Formula & System & Functional & Remark & Result \\
\hline
H interstitial near the amorphous HfO$_2$/amorphous Al$_2$O$_3$ interface & amorphous HfO$_2$ layer, 4.5 Å away from interface 2, bonded to 1 oxygen when the charge is +1 and to 2 hafnium when it is -1 & r²SCAN & one site in one model; a metastable level in HSE06; the H stays a proton, with its electrons on the stack's own atoms; the same calculation in HSE06 missed its lab check & thermodynamic charge-state transition energy (+1/0) measured from the valence band top of amorphous HfO$_2$ 3.95 eV \\
an O vacancy with added H near the interface of amorphous HfO2 on amorphous SiO2 & 1.2 Å into the amorphous HfO2 from interface 1 & HISS & one site in one model; includes a wider rearrangement of the stack; its rebonding leaves an atom further out short of a bond; its depth differs with its charge; the same calculation in HSE06 missed its lab check & thermodynamic charge-state transition energy (+1/-1) measured from the valence band top of amorphous HfO$_2$ 5.26 eV \\